Calculated properties

HfPdBi (I4mm), neutral Bi on the Pd site, 27-atom simulation cell, with respect to the elemental phases
functional: r²SCAN
defect formation enthalpy ΔHf: 2.15 eV

Li2ZrTeO6 (R3), Nb-for-Te substitution, sublattice concentration 1/4
functional: GGA-PBEsol
net μ_spin per cell: 0.999 Bohr magnetons
maximum spin magnetic moment on a single atom: 0.133 Bohr magnetons